crystal  symmetry  theory  ΔE_g(ZPR) at fixed lattice constants with r²SCAN phonons [meV]  ΔE_g(300 K) at fixed lattice parameters with r2SCAN phonons [meV]
antiperovskite Li3OBr  Pm-3m  r2SCAN's harmonic phonons  -375  -451